Calculated properties

harmonic transition-state theory on r2SCAN+rVV10//rev-vdW-DF2 gives the reaction Al(N(CH3)2)(EtCp)* → Al(N(CH3)2)* + (EtCp)* on Al/Ni-terminated NiAl(110) (remark: the same calculation in rev-vdW-DF2 missed its lab check on barriers; no saddle, as the path falls straight to the products) a log10 of the forward rate constant in s⁻¹ at 200 °C of 3.1, a log10 of the forward rate constant in s⁻¹ at 300 °C of 4.9, a log10 of the forward rate constant in s⁻¹ at 400 °C of 6.2 and a log10 k_b (s⁻¹ per site, unit coverages) at 300 °C of 8.3.
harmonic transition-state theory on rev-vdW-DF2 gives the surface reaction CHCHC(C)O* + O* ⟶ CCHC(C)O* + OH* on the Mo(321) slab (remark: this method missed its lab check on barriers) a lg(k_f/s⁻¹) at 200 °C, site-normalised, unit coverages of 0.8, a lg(k_f/s⁻¹) at 300 °C, site-normalised, unit coverages of 3.0, a lg(k_f/s⁻¹) at 400 °C, site-normalised, unit coverages of 4.5 and a log10 k_b (s⁻¹ per site, unit coverages) at 300 °C of 6.6.
harmonic transition-state theory on rev-vdW-DF2 gives CFO(ads) → CO(ads) + F(ads) on the W(110) surface (remark: this method missed its lab check on barriers) a log10 of the forward rate constant in s⁻¹ at 200 °C of 10.1, a log10 of the forward rate constant in s⁻¹ at 300 °C of 10.6, a log10 of the forward rate constant in s⁻¹ at 400 °C of 11.0 and a log10 k_b (s⁻¹ per site, unit coverages) at 300 °C of -0.8.
harmonic transition-state theory on r2SCAN+rVV10//rev-vdW-DF2 predicts that the surface reaction chain-C6(ads) → CCCC(ads) + C2(ads) on the (111) surface of Al3Sc terminated by Al and Sc (chain-C6: a chain of bare carbon atoms) (remark: the same calculation in rev-vdW-DF2 missed its lab check on barriers) has a log10 of the forward rate constant in s⁻¹ at 200 °C of 1.3, a log10 of the forward rate constant in s⁻¹ at 300 °C of 3.3 and a log10 of the forward rate constant in s⁻¹ at 400 °C of 4.8.
harmonic transition-state theory on RPBE//rev-vdW-DF2 predicts that the reaction Ru(C2H5)Cp(CO)2* + H* → RuCp(CO)2* + C2H6* on Ru(10-15) (remark: a much lower path may exist) has a lg(k_f/s⁻¹) at 200 °C, site-normalised, unit coverages of 0.8, a lg(k_f/s⁻¹) at 300 °C, site-normalised, unit coverages of 3.0, a lg(k_f/s⁻¹) at 400 °C, site-normalised, unit coverages of 4.6 and a log10 k_b (s⁻¹ per site, unit coverages) at 300 °C of -15.1.
harmonic transition-state theory on rev-vdW-DF2 predicts that the reaction O2* → 2 O* on Cu(111) (remark: this method missed its lab check on barriers) has a log10 of the forward rate constant in s⁻¹ at 200 °C of 12.3, a log10 of the forward rate constant in s⁻¹ at 300 °C of 12.4, a log10 of the forward rate constant in s⁻¹ at 400 °C of 12.6, a log10 k_b (s⁻¹ per site, unit coverages) at 300 °C of -8.8 and a log₁₀ of the surface reaction probability per collision from the gas phase at 300 °C of 0.0.
harmonic transition-state theory on optB88-vdW//rev-vdW-DF2 predicts that scission of RhH(PF3)* into Rh(PF3)* and H* on Si-terminated MnP-type RhSi(011) (cell axes ordered b < a < c) (remark: the same calculation in rev-vdW-DF2 missed its lab check on barriers) has a log10 of the forward rate constant in s⁻¹ at 200 °C of 5.9, a log10 of the forward rate constant in s⁻¹ at 300 °C of 7.1, a log10 of the forward rate constant in s⁻¹ at 400 °C of 8.0 and a log10 k_b (s⁻¹ per site, unit coverages) at 300 °C of 8.2.
harmonic transition-state theory on RPBE//rev-vdW-DF2 predicts that the CH2CH_ads → CH2C_ads + H_ads step on the Ru/Si-terminated surface of CsCl-type RuSi(110) has a log10 of the forward rate constant in s⁻¹ at 200 °C of 10.8, a log10 of the forward rate constant in s⁻¹ at 300 °C of 11.2, a log10 of the forward rate constant in s⁻¹ at 400 °C of 11.5 and a log10 k_b (s⁻¹ per site, unit coverages) at 300 °C of 10.8.
harmonic transition-state theory on optB88-vdW//rev-vdW-DF2 predicts that the reaction Ti(CH3)(NH)Cl3* → Ti(NH)Cl3* + CH3* on N/Ti-terminated TiN(100) (remark: the same calculation in rev-vdW-DF2 missed its lab check on barriers) has a log10 of the forward rate constant in s⁻¹ at 200 °C of 1.9, a log10 of the forward rate constant in s⁻¹ at 300 °C of 3.7, a log10 of the forward rate constant in s⁻¹ at 400 °C of 4.9 and a log10 k_b (s⁻¹ per site, unit coverages) at 300 °C of -0.9.
harmonic transition-state theory on r2SCAN+rVV10//rev-vdW-DF2 gives Ta(NH)Cl(ads) → TaNCl(ads) + H(ads) on ε-TaN(10-11) (N termination) (remark: the same calculation in rev-vdW-DF2 missed its lab check on barriers) a log10 of the forward rate constant in s⁻¹ at 200 °C of 5.3, a log10 of the forward rate constant in s⁻¹ at 300 °C of 6.6, a log10 of the forward rate constant in s⁻¹ at 400 °C of 7.6 and a log10 k_b (s⁻¹ per site, unit coverages) at 300 °C of -0.1.
harmonic transition-state theory on optB88-vdW//rev-vdW-DF2 gives the reaction CHC* → C2* + H* on Ir(111) (remark: the same calculation in rev-vdW-DF2 missed its lab check on barriers) a log10 of the forward rate constant in s⁻¹ at 200 °C of -1.6, a log10 of the forward rate constant in s⁻¹ at 300 °C of 1.0, a log10 of the forward rate constant in s⁻¹ at 400 °C of 2.8 and a log10 k_b (s⁻¹ per site, unit coverages) at 300 °C of 6.5.
harmonic transition-state theory on optB88-vdW//rev-vdW-DF2 predicts that scission of surface-bound CCC into surface-bound C2 and a carbon adatom on Rh(111) (remark: the same calculation in rev-vdW-DF2 missed its lab check on barriers; the barrier may be too low, as DFT didn't follow the whole path) has a log10 of the forward rate constant in s⁻¹ at 200 °C of 0.3, a log10 of the forward rate constant in s⁻¹ at 300 °C of 2.5, a log10 of the forward rate constant in s⁻¹ at 400 °C of 4.1 and a log10 k_b (s⁻¹ per site, unit coverages) at 300 °C of 0.8.